First-principles data

Formula & Space group & Theory & Result \\
\hline
triclinic C5H8NO8PSr2 & P-1, triclinic & r2SCAN+rVV10 & C11 94.8 GPa; C12 28.0 GPa; C13 14.1 GPa; C22 87.8 GPa; C23 18.6 GPa; C33 37.8 GPa \\
Pd4CuGa & Cmmm & r²SCAN & C11 249 GPa; C12 159 GPa; C13 113 GPa; C22 208 GPa; C23 162 GPa; C33 246 GPa \\
monoclinic VAsO4 & P21/c, monoclinic & r²SCAN & C44 25.1 GPa; C55 45.4 GPa; C66 49.5 GPa; C15 16.3 GPa; C25 -3.3 GPa; C35 -11.1 GPa \\
monoclinic Ba3YPtRuO9 & C2/m, monoclinic & r²SCAN & C46 7.9 GPa \\
monoclinic Ba2GaBiP & P21/m, monoclinic & r2SCAN+rVV10 & C44 21.1 GPa; C55 15.5 GPa; C66 14.3 GPa; C15 6.0 GPa; C25 -4.1 GPa; C35 3.8 GPa \\
Cs3Sb2Br9 & P-3m1 & r2SCAN+rVV10 & C11 25.4 GPa; C12 9.8 GPa; C13 10.1 GPa; C33 31.1 GPa; C44 8.9 GPa; C14 0.9 GPa \\
triclinic C12H12Cl4N2O2Pu & P-1, triclinic & r2SCAN+rVV10 & C44 10.2 GPa; C55 14.8 GPa; C66 11.2 GPa; C14 -4.8 GPa; C15 -15.0 GPa; C16 12.3 GPa \\
monoclinic copper(II) metaphosphate & C2/c, monoclinic & r²SCAN & C44 60.7 GPa; C55 27.0 GPa; C66 28.5 GPa; C15 -2.8 GPa; C25 -8.0 GPa; C35 -15.9 GPa \\
orthorhombic La2InSi & Amm2, orthorhombic & r²SCAN & C44 31.7 GPa; C55 37.0 GPa; C66 47.9 GPa \\
orthorhombic zinc tellurite & Pbca, orthorhombic & r²SCAN & C11 93.7 GPa; C12 73.6 GPa; C13 25.7 GPa; C22 155 GPa; C23 29.8 GPa; C33 65.3 GPa \\
tetragonal Ba4TiSb4 & P42/nmc, tetragonal & r2SCAN+rVV10 & C11 52.7 GPa; C12 31.6 GPa; C13 19.4 GPa; C33 60.5 GPa; C44 12.9 GPa; C66 28.4 GPa \\
monoclinic Sc6Ge2SbS3 & C2/m, monoclinic & r²SCAN & C11 177 GPa; C12 40.0 GPa; C13 33.3 GPa; C22 147 GPa; C23 62.5 GPa; C33 155 GPa \\
C18H12N6NiS4 & P-1 & r2SCAN+rVV10 & C44 9.9 GPa; C55 5.3 GPa; C66 10.3 GPa; C14 -2.7 GPa; C15 1.6 GPa; C16 8.5 GPa \\
monoclinic Ca2ScPt2 & C2/c, monoclinic & r²SCAN & C44 26.3 GPa; C55 28.1 GPa; C66 28.2 GPa; C15 -19.0 GPa; C25 -2.8 GPa; C35 0.4 GPa \\
Y2S3 & R-3c & r2SCAN+rVV10 & C11 117 GPa; C12 69.2 GPa; C13 57.4 GPa; C33 102 GPa; C44 33.4 GPa; C14 -2.5 GPa \\
tetragonal LaPd4Sb2 & P42/mnm, tetragonal & r²SCAN & C11 146 GPa; C12 102 GPa; C13 102 GPa; C33 180 GPa; C44 47.3 GPa; C66 49.1 GPa \\
La2YP3 & I4/mmm & r2SCAN+rVV10 & C11 146 GPa; C12 67.0 GPa; C13 28.9 GPa; C33 186 GPa; C44 39.9 GPa; C66 77.2 GPa \\
GaRh3O6 & P2/m & r²SCAN & C11 489 GPa; C12 186 GPa; C13 115 GPa; C22 384 GPa; C23 124 GPa; C33 369 GPa \\
orthorhombic ZrCrB4 & Pbam, orthorhombic & r²SCAN & C11 563 GPa; C12 105 GPa; C13 108 GPa; C22 566 GPa; C23 112 GPa; C33 452 GPa \\
triclinic Ba2Ni7F18 & P-1, triclinic & r2SCAN+U & C24 -7.4 GPa; C25 -1.0 GPa; C26 -6.0 GPa; C34 1.9 GPa; C35 -6.2 GPa; C36 1.1 GPa \\
RbInMo2O8 & P-3m1 & r²SCAN & C11 84.3 GPa; C12 39.0 GPa; C13 14.4 GPa; C33 31.6 GPa; C44 14.2 GPa; C14 3.7 GPa \\
tetragonal dipotassium acetylide & I41/acd, tetragonal & r²SCAN & C11 31.8 GPa; C12 16.0 GPa; C13 13.5 GPa; C33 36.4 GPa; C44 7.0 GPa; C66 10.9 GPa \\
triclinic KMo2SbO8 & P-1, triclinic & r²SCAN & C45 -3.9 GPa; C46 2.8 GPa; C56 -0.1 GPa \\
hexagonal LaPdP & P63/mmc, hexagonal & r²SCAN & C11 198 GPa; C12 91.0 GPa; C13 68.6 GPa; C33 145 GPa; C44 41.9 GPa \\